Calculated properties

compound  space group  case  functional  remark  result  measured
CoNiO$_{2}$  R$\bar{3}$m, no. 166  -  DFT-r2SCAN  -  Fermi-surface average of v$_{F}$ 3.604 10⁵ m/s  -
B2 CeMg  -  -  SCAN  -  Fermi-surface average of v$_{F}$ 1.084 10⁵ m/s; max. atomic spin moment m$_{s}$ 0.919 μ_B  ordered moment = 1.85 μB (CsCl type, for Ce, 4.2 K)
CPb$_{3}$  P$\bar{4}$m2, no. 115  -  DFT-PBE  doubtful  Fermi-surface average of v$_{F}$ 5.635 10⁵ m/s  -
ordered MnS$_{0.5}$Se$_{0.5}$  P$\bar{6}$m2, no. 187  at 15 GPa  DFT-PBEsol  -  Fermi-surface average of v$_{F}$ 2.536 10⁵ m/s; max. atomic spin moment m$_{s}$ 2.116 μ_B  -